According to PBE, InVTe4 (P21/m) (no spin) has a density of states within about 0.4 eV of the Fermi level of 0.753 states/eV per atom.
At the LDA level, Mo6C5 (C2/m) shows a density of states within about 0.4 eV of the Fermi level of 0.570 states/eV per atom.
At the vdW-DF-cx level, TaPt4S10 (C2/m) (remark: doubtful) shows a density of states within about 0.4 eV of the Fermi level of 0.265 states/eV per atom.
According to r2SCAN, WNb3S8 (P-6m2) (+2% biaxial strain in the (0001) plane) (remark: doubtful) has a density of states within about 0.4 eV of the Fermi level of 0.510 states/eV per atom.
At the r2SCAN level, Ti3CoSi8 (Pm-3m) shows a density of states within about 0.4 eV of the Fermi level of 0.615 states/eV per atom.
According to PBEsol, Cu4BiAs3S4 (Pm) (+0.8% biaxial strain parallel to (001)) (remark: doubtful: the average over energy may be far from the value at the Fermi level itself, and can even change the other way) has a density of states within about 0.4 eV of the Fermi level of 0.131 states/eV per atom.
At the r2SCAN level, Hf3NbFe8 (P3m1) (no spin) shows a density of states within about 0.4 eV of the Fermi level of 1.382 states/eV per atom and an energy relative to the ferromagnetic start of 514.3 meV per Fe atom.
At the PBE+D3(BJ) level, GaAl11 (Amm2) shows a density of states within about 0.4 eV of the Fermi level of 0.381 states/eV per atom.
At the AM05 level, AuCu5Sn6 (P-3m1) (-1.5% axial strain in the [0001] direction) shows a density of states within about 0.4 eV of the Fermi level of 0.320 states/eV per atom, an energy relative to the unstrained cell of 2.079 meV/atom and a uniaxial stress, positive in tension of -2.282 GPa.
According to r2SCAN+D4, Na9Ga4 (Cmcm) (+3% biaxial strain parallel to (001)) (remark: doubtful) has a density of states within about 0.4 eV of the Fermi level of 0.358 states/eV per atom.
According to LAK, Mg10InPb (P-62m) has a density of states within about 0.4 eV of the Fermi level of 0.403 states/eV per atom.
According to vdW-DF, HfZr2N3 (P-3m1) (-1% biaxial strain parallel to (0001)) has a density of states within about 0.4 eV of the Fermi level of 0.325 states/eV per atom.